DFT results

trigonal Zn₅Se₄Te (space group P3m1) was studied in SevenNet-l3i5 (machine-learned potential), where its volume per atom equals 24.9 Å³ per atom.
Within HSE06 hybrid DFT, CuAgAl2Te4 (space group P1) (+2% biaxial strain in the (001) plane) is found to have a calculated electronic band gap of 0.78 eV.
orthorhombic Mg₆Pd₂AlGa (space group Pmm2) (+1% uniaxial strain along [010]) was studied in HSE06 hybrid DFT, where its mean density of states in a window of roughly ±0.2 eV centred on E_F equals 0.300 states/eV per atom and its axial stress under uniaxial loading (tensile positive) equals 0.902 GPa.
triclinic C₁₂H₈N₂Te₄ (space group P1̄) was studied in MS0, where its calculated electronic band gap equals 0.00 eV.
Within DFT (PBEsol), cubic CoPSe (space group P2₁3) (on the lattice of CoPS) is found to have a Hill-averaged Poisson ratio of 0.252, a polycrystalline longitudinal elastic wave velocity v_l of 7.804 km s⁻¹, a S-wave velocity of the polycrystalline material of 4.491 km s⁻¹ and a θ_D^el of 636.4 K.
Within EAM (force field), TiCu2Al (space group P63/mmc) (-1.5% biaxial strain in the (0001) plane) is found to have an E(ε) − E(0) of 3.472 meV per atom and an average in-plane stress (tensile positive) of -2.468 GPa.
Within HSEsol, tetragonal TiNi₂Ga (space group P4/mmm) is found to have a calculated electronic band gap of 0.00 eV.
tetragonal Sc₂Pd₂Pb (space group P4/mbm) was studied in r2SCAN meta-GGA, where its volume per atom equals 19.5 Å³ per atom.